First-principles data

Q: What does r²SCAN+rVV10 give for P63/mmc NiAs(10-10) on Pm-3m NiAl(111), fit 3?
A: The ideal work of separation (W_sep) is 2.48 J/m², the d_min (film–substrate) is 2.23 Å and the contact potential difference is 0.611 eV.

Task: estimate the r²SCAN+rVV10 result for a Cu(001) coating on Mg-terminated cubic perovskite-type KMgF₃(001) (remark: this method failed a lab check: a work of adhesion's change between two substrates).
Answer: separation work 0.500 J/m², adhesion work (no more than twice the surface energy of the metal) 0.500 J/m² and contact angle 139 °

Task: estimate the r²SCAN+rVV10 result for Pd(111)/SnO₂(110), fit 3 (remark: this method failed a lab check: work of separation).
Answer: ideal work of separation (W_sep) 1.68 J/m²

Task: estimate the r²SCAN+rVV10 result for Mg₂NF(001)/TiO₂(100) [P4₂/mnm].
Answer: ideal work of separation (W_sep) 1.20 J/m², d_min (film–substrate) 1.79 Å and interface dipole -1.45 eV

Task: estimate the r²SCAN+rVV10 result for hexagonal CuI(0001)A/WSe₂(0001).
Answer: ideal work of separation (W_sep) 0.271 J/m², d_min (film–substrate) 2.52 Å and interface dipole 0.845 eV

Q: What does r²SCAN+rVV10 give for Ba₂ZrS₄(001)/YCuO₂(10-10)?
A: The ideal work of separation (W_sep) is 0.587 J/m², the d_min (film–substrate) is 2.68 Å and the interface dipole is -0.653 eV.

Q: What does r²SCAN+rVV10 give for P-6m2 NbN(10-11) on P-3m1 Ag2BaS2(0001) (remark: this method failed a lab check: work of separation)?
A: The ideal work of separation (W_sep) is 2.16 J/m².

Q: What does r²SCAN+rVV10 give for Bi₁₂GeO₂₀(110)/YAlO₃(001), fit 2?
A: The ideal work of separation (W_sep) is 1.24 J/m², the d_min (film–substrate) is 1.89 Å and the interface dipole is -0.718 eV.

Q: What does r²SCAN+rVV10 give for rhombohedral BaTiO₃(11-20)/Y₂Ti₂O₇(110)?
A: The ideal work of separation (W_sep) is 1.31 J/m², the d_min (film–substrate) is 1.80 Å and the interface dipole is 0.219 eV.

Task: estimate the r²SCAN+rVV10 result for TmMg(111)/CdAs₂(100) (remark: this method failed a lab check: work of separation).
Answer: ideal work of separation (W_sep) 3.25 J/m²

Task: estimate the r²SCAN+rVV10 result for P63/mmc MoSe2(0001) on Fm-3m ThO2(111).
Answer: ideal work of separation (W_sep) 0.381 J/m², d_min (film–substrate) 3.01 Å and interface dipole 0.114 eV

Task: estimate the r²SCAN+rVV10 result for NdPdBi(110)/InP(110).
Answer: ideal work of separation (W_sep) 1.22 J/m², d_min (film–substrate) 2.47 Å and interface dipole -0.944 eV